Formula; Space group; System; Method; Remark; Result
SnGeSeTe (112̄0); R3m; 8.4-Å-thick slab; PBE; -; IP 4.6 eV
SrAgAs; P63/mmc; (11-20) surface, 6.7 Å film; r²SCAN; doubtful: it includes the strain energy of another functional's geometry; surface formation energy 1.0 J m-2